Calculated properties

crystal  symmetry  system  theory  remark  result
the reaction SiH3SiH2SiH2* → SiH2SiH2* + SiH3* on Si-terminated TiSi(210) (axes b < c < a)  -  -  harmonic transition-state theory on r²SCAN+rVV10//rev-vdW-DF2  the same calculation in rev-vdW-DF2 missed its lab check on barriers  log10 of the site-normalized backward rate constant in s⁻¹ at unit coverages, 300 °C 4.0
initially clean α-Al2O3(0001) surface after adsorption of 10.2 HF molecules per nm²  -  removal of one surface atom as H2O(g), in-plane supercell area: 1.37 nm2  RPBE//r²SCAN+rVV10  not checked against measurements; a rebuilt layer, which a real surface needn't reach; an upper bound  ΔE_rem (minimum over sites found, any ligands supplied by the surface) 0.65 eV
tetragonal (P42/nmc) Hf0.5Zr0.5O2 with Ga on 6.25% of the cation sites and compensating vacancies on 1.56% of the O sites  -  clamped to the polar phase's (111) plane at -3% biaxial strain, in its own lowest orientation, one quasi-random Hf15Zr15Ga2O63 cell  r²SCAN  the same calculation in r2SCAN+rVV10 missed its lab check; the tetragonal cell is distorted, and is tetragonal only on average  energy relative to the antipolar Pbca film -47.0 meV per formula unit
cleavage of the NbH2–H bond in gas-phase NbH3  -  -  CCSD(T)//ωB97X-D3(BJ)  not checked against measurements; a structure keeps a stray imaginary mode  bond dissociation energy D_0 2.73 eV
metathesis reaction HfI4 + Si2H6 → HfHI3 + SiH3SiH2I in the gas phase  -  -  ωB97M-V//ωB97X-D3(BJ)  not checked against measurements; the saddle lies below the separated products  activation enthalpy at 298 K relative to the separated reactants on the singlet surface 95.4 kJ/mol
clean copper (111) surface  -  reaction SiH2I2 → SiH2I* + I*, 0.88 nm² periodic slab model  rev-vdW-DF2//r²SCAN+rVV10  not checked against measurements  adsorbed-product state energy with respect to the isolated reactants -2.06 eV
Cu on the Ru sublattice at the Σ9 (221)[1-10] symmetric tilt GB of CsCl-ordered RuAl  -  replacing ruthenium 1.3 Å from the grain-boundary plane, one solute atom for every 0.80 nm²  r²SCAN  not checked against measurements  impurity segregation energy with respect to a substitutional lattice site in bulk RuAl (negative if bound) -0.03 eV
diamond cubic Si  Fd-3m  vacancy of Si, net spin 1 μB at charge -1 and 0 μB at charge -2  HSE06 + one-dimensional multiphonon theory  the spin is unsure; one vibration describes it poorly; such values missed their lab check badly, and real capture can be far faster  direct multiphonon electron capture cross-section at 300 K, charge state -1 7.5e-18 cm²; direct multiphonon electron capture cross-section at 150 K, charge state -1 2.5e-19 cm²; direct multiphonon electron capture cross-section at 450 K, charge state -1 2.3e-17 cm²; C_n (300 K, direct multiphonon capture, defect charge q = -1 before capture) 1.6e-10 cm³/s; activation energy of the electron capture cross-section near 300 K, charge state -1 0.09 eV
gas-phase dissociative ionization e⁻ + Me2SO2 → CH3SO2CH2⁺ (rearranged) + H + 2 e⁻  -  parent molecule: dimethyl sulfone  CCSD(T)//ωB97X-D3(BJ)  not checked against measurements  thermodynamic threshold (T = 0 K) 11.96 eV
cleavage of the AsOBr2–Br bond in gas-phase AsOBr3  -  -  CCSD(T)//ωB97X-D3(BJ)  not checked against measurements  bond dissociation energy D_0 2.26 eV
indium gallium zinc oxide (InGaZnO4)  P2/m  Os incorporated on the Ga sublattice (Os_Ga), no cation disorder, net spin moment per supercell 2 μB in charge state +3 and 1 μB in charge state +2  HSE06  the carrier changes its orbital on the way; from an extrapolated curve; such barriers missed their lab check, and real ones can be far lower  classical electron trapping barrier from configuration-coordinate potential energy curves, defect charge +3 before capture 0.26 eV
atomic Br adlayer on Al-terminated Al3Ta(110)  -  periodic surface cell of 1.4 square nanometres  rev-vdW-DF2  not checked against measurements; the surface itself rearranges; at best metastable in rev-vdW-DF2; may be far too high, as forms that rebuild the surface were set aside  average formation energy per adsorbed species at 9.3 per square nanometre, relative to Br2 in the gas phase -1.74 eV
cleavage of the Hf–O bond of the hafnium silicate cluster model Hf(OH)3-OSi(OH)3 by HF2⁻ in water  -  extra explicit waters: 3, etchant: 1 M, path: new group binds to the metal first  r²SCAN-D4/SMD//B3LYP-D4  this method missed its lab check; includes the metal's uptake of water; the metal may hold too few waters; forms with a further bridge, which can be much lower, were left out  free energy of intermediate 3 with respect to the isolated reactants at 25 °C (bond not yet cleaved, metal bearing a new group other than water) -94.6 kJ/mol; Gibbs energy ΔG of the post-reactive complex relative to the reactants at infinite separation (25 °C) -102.7 kJ/mol
hybrid organosilica glass (SiCOH) with CH2 substituted for one in four bridging oxygens (simulation cell Si32C16O48H32)  -  one Kr atom, energetically preferred site in one glass model, centered 3.37 Å from the nearest atom of the unperturbed network, closest approach Kr–H at 3.39 Å  r²SCAN on r²SCAN+rVV10 geometries  not checked against measurements; the glass is a bond-switching model  dissolution energy (referenced to the free gas, negative if favorable) -0.10 eV
Pd2Si  P-62m  0.2 at.% excess Pd  r²SCAN + dilute-defect thermodynamics  this method missed its lab check on diffusion in compounds; a lower path may exist; may depend on the cell's size; the crystal distorts easily, so it may depend on the cell  effective activation energy for divacancy-mediated diffusion in the basal plane at 300 °C (formation + migration) 2.56 eV
β-phase Si3N4 (10-10) surface functionalized with NH2 at 4.5 groups/nm² and NH at 4.5 groups/nm²  -  etch step (*N)3Si(NH2) + H2O(g) → (*N)3Si(OH) + NH3(g) (H2O replacing NH2), lateral cell size: 1.32 nm²  transition-state theory on HSE06-D3(BJ)//r²SCAN+rVV10  r2SCAN+rVV10 missed its lab check on barriers  log10 of the reaction rate per free site in s⁻¹ from the gas phase at 1 Torr and 25 °C -11.6; log10 of the reaction rate per free site in s⁻¹ from the gas phase at 1 Torr and 250 °C -5.9; log10 of the reaction rate per free site in s⁻¹ from the gas phase at 1 Torr and 600 °C -2.8; decadic logarithm of the barrier-crossing rate constant in s⁻¹ from the adsorbed state at 25 °C -10.2; decadic logarithm of the barrier-crossing rate constant in s⁻¹ from the adsorbed state at 250 °C -0.8; decadic logarithm of the barrier-crossing rate constant in s⁻¹ from the adsorbed state at 600 °C 4.2
amorphous HfO2 between TiN(001) electrodes with 5.2 more O per nm²  -  Hf atom (bonded to 7 O at 2.04 to 2.27 Å; bonded to the added O; 3.2 Å into the amorphous HfO2 from the electrode's outer plane) at interstitial O (1.5 Å into the amorphous HfO2 from the electrode's outer plane) in a stack  LAK ΔSCF on r²SCAN geometries  atoms' shifts narrowly missed their lab check; one small model of the interface; the stack has a lower, rebuilt form; includes a wider rearrangement of the stack; atoms move off their sites; the shift's zero is unsure by a few tenths of an eV; the frozen core made Hf's shifts 21% too large in test molecules  Hf 4f BE shift (reference: mean peak position in defect-free amorphous HfO2, 3–5.5 Å from the metal) -0.26 eV
aqueous oxidation of the Ge-Ge bond of Ge(GeH3)(SiH3)(OH)-GeH3 (a cluster model of SiGe) by HO2⁻  -  +3 explicit H2O, 1 M etchant, 1-step oxidation  ωB97M-V/C-PCM//B3LYP-D4  this method missed its lab check; ωB97M-V's barriers for Ge and SiGe are far above those from measured etch rates  Δ‡G at 25 °C (greatest increase from the reactants or any preceding local minimum) 70.0 kJ/mol; log₁₀(k_TST/s⁻¹) per bond (25 °C, [etchant] = 1 M) 0.5
single gas-phase pair of neutral Mn and W atoms  -  in the lowest electronic state located  scalar-relativistic r²SCAN  -  splitting between the two lowest-energy electron configurations found (R = 0.8 Å) 0.64 eV; splitting between the two lowest-energy electron configurations found (R = 0.9 Å) 0.56 eV; splitting between the two lowest-energy electron configurations found (R = 1 Å) 0.45 eV; splitting between the two lowest-energy electron configurations found (R = 1.1 Å) 0.28 eV; splitting between the two lowest-energy electron configurations found (R = 1.2 Å) 0.04 eV; splitting between the two lowest-energy electron configurations found (R = 1.3 Å) 0.21 eV
epitaxial Al0.25Ga0.75N/GaN(0001) stack with Al0.25Ga0.75N strained to the in-plane lattice constant of GaN  -  interface #2, Al0.25Ga0.75N in contact with the (000-1) N face of GaN  HISS  the alloy is an ordered stand-in; the same calculation in HSE06 missed its lab check  valence band offset (VBM of GaN less that of Al0.25Ga0.75N) 0.24 eV
fcc aluminium  -  substitutional Li atom (Li_Al)  PBEsol  this method missed its lab check  diagonal component of the isotropic elastic dipole tensor, P_11 = P_22 = P_33 (positive for lattice expansion) -0.5 eV
m-ZrO2(010) with TiN(001) top and bottom electrodes and 5.5 additional O atoms per nm²  -  O atom (bonded to 1 Ti at 1.98 Å and 2 Zr at 2.08 to 2.17 Å; 0.9 Å from the defect's centre; 2.0 Å into the monoclinic ZrO2(010) from the electrode's outer plane) at an O vacancy (2.0 Å into the monoclinic ZrO2(010) from the electrode's outer plane) in a stack  r²SCAN  one small model of the interface; includes a wider rearrangement of the stack; atoms move off their sites; the defect has rebonded away from its first site  topological (Bader) charge of O in the ground state -1.32 e; increase in electron population on the core-hole atom from states within about 1 eV of the Fermi energy 0.00
simulation model 2 of a non-crystalline SiO2 layer over non-crystalline InGaZnO4  -  O atom (bonded to 2 Si at 1.62 to 1.64 Å with an angle of 136°; 2.9 Å from the defect's centre; 6.3 Å into the amorphous SiO2 from the interface) at an O vacancy with added NH (charge 0; 6.3 Å into the amorphous SiO2 from the interface) in a stack  HSE06 ΔSCF  atoms' shifts narrowly missed their lab check; one small model of the interface  O 1s BE shift vs. the same atom without the defect -0.21 eV
regular near-interface C-C bond in SiO2/polar-face 4H-SiC (model 4)  -  1.1 Å into the 4H-SiC from interface 1, the Si face, (0001), of 4H-SiC against SiO2, at a site bonded to 1 C + 3 Si  HSE06  one site in one model; one charge is only metastable; this method missed its lab check; includes rebonding  vertical transition level for charge -1 to 0 above the VBM of 4H-SiC 2.37 eV; relaxation energy after the vertical transition from charge -1 to 0 1.99 eV; ΔQ (0/-1) 3.3 amu^½ Å